First-principles data

Crystal; System; Theory; Remark; non-dissociative adsorption energy (negative if bound) [eV]
clean Mo(110) surface; "dicarbonyl(methylcyclopentadienyl)(nitrosyl)molybdenum adsorbed on a full inhibitor layer of acetylacetone (enol) (bound by Hacac → C5H7O2* + ½ H2; 3.3 per nm²), less one molecule per cell,, in-plane cell area 1.54 nm²"; rev-vdW-DF2//r²SCAN+rVV10; not checked against measurements; -0.69
a-SiO2 with an OH site density of 4.1 sites/nm²; "(1-ethyl-1,4-cyclohexadiene)(ethylbenzene)ruthenium adsorbed on a full inhibitor layer of acetic acid (bound by AcOH + OH* → C2H3O2* + H2O; 3.4 per nm²), in-plane cell area 1.45 nm²"; optB88-vdW//r²SCAN+rVV10; "not checked against measurements; one patch of a glass that a learned potential made; the slab has a lower form"; -1.08
amorphous Si3N4 film surface with NH2 and NH site densities of 4.3 and 4.3 nm⁻², respectively; MoO2Br2 adsorbed, in-plane cell area 1.16 nm²; rev-vdW-DF2//r²SCAN+rVV10; "not checked against measurements; one patch of a glass that a learned potential made; the slab has a lower form"; -1.35
a-Al2O3 with an OH site density of 7.2 sites/nm²; "Mo(CO)6 adsorbed on a full inhibitor layer of bis(dimethylamino)dimethylsilane (bound by SiMe2(NMe2)2 + H* → SiC4H12N* + C2H7N; 1.8 per nm²), less one molecule per cell,, in-plane cell area 1.11 nm²"; ωB97M-V//r²SCAN+rVV10; "not checked against measurements; one patch of a glass that a learned potential made; the slab has a lower form"; -0.84
clean Ru(0001) surface; isopropanol adsorbed, in-plane cell area 1.01 nm²; rev-vdW-DF2//r²SCAN+rVV10; this method missed its lab check on desorption; -0.89
clean Cu(111) surface; "RuO4 adsorbed on a full inhibitor layer of 2,2,6,6-tetramethyl-3,5-heptanedione (enol) (bound by Hthd → C11H19O2* + ½ H2; 1.3 per nm²), less one molecule per cell,, in-plane cell area 1.48 nm²"; optB88-vdW//r²SCAN+rVV10; "not checked against measurements; a better pose may have been missed; the inhibitors move aside, over an unknown barrier"; -3.07
TiN (100), bare; "MoO2Cl2 adsorbed on a full inhibitor layer of butanal (bound by butanal → C4H7O* + ½ H2; 5.6 per nm²), in-plane cell area 1.78 nm²"; optB88-vdW//r²SCAN+rVV10; "not checked against measurements; it binds more strongly between the inhibitors; its electronic state is in doubt"; -0.76
amorphous HfO2 with 6.7 OH per nm²; "tetrakis(ethylmethylamido)hafnium adsorbed on a full inhibitor layer of trimethoxy(propyl)silane (bound by Si(nPr)(OMe)3 + H* → SiC5H13O2* + CH4O; 2.5 per nm²), 1.19 nm² cell"; rev-vdW-DF2//r²SCAN+rVV10; "not checked against measurements; one patch of a glass that a learned potential made"; -0.68
monoclinic ZrO2(-111), hydroxylated (4.5 bridging OH per nm²); "tricarbonyl(trimethylenemethane)ruthenium adsorbed on a full inhibitor layer of butylphosphonic acid (bound by BuPO3H2 + OH* → PC4H10O3* + H2O; 4.5 per nm²), in-plane cell area 1.33 nm²"; r²SCAN+rVV10; "not checked against measurements; the reference layer relaxed to a lower form"; -0.61
clean W(110) surface; butylphosphonic acid adsorbed, in-plane cell area 1.13 nm²; rev-vdW-DF2//r²SCAN+rVV10; this method missed its lab check on desorption; -1.74